AlGaN₂ in Pca2₁ | GGA-PBE | lattice constant a 5.492 Å | lattice constant b 6.344 Å | lattice constant c 5.137 Å | density 4.628 g/cm³ | mean distance to the nearest neighbour 1.915 Å | shortest distance between two atoms 1.897 Å